DFT results

Crystal, Case, Theory, Remark, ¹⁷O C_Q [MHz]
amorphous InGaZnO4 (cooled at 270 K/ps), "O atom (bonded to 2 In and 1 Ga; 3.88 Å from the defect) at interstitial H (charge -1; as a hydroxyl; nearest metals Ga at 2.4 Å, In at 2.5 Å, Zn at 2.6 Å, In at 2.7 Å and Zn at 2.7 Å)", HSE06 on r²SCAN geometries, "such values missed their lab check; a learned potential made the glass; it may ionize in a larger cell; metals trap two of the electrons, and in HSE06 such forms are almost never as stable as charge +1; includes a lasting rearrangement of the glass", 5.64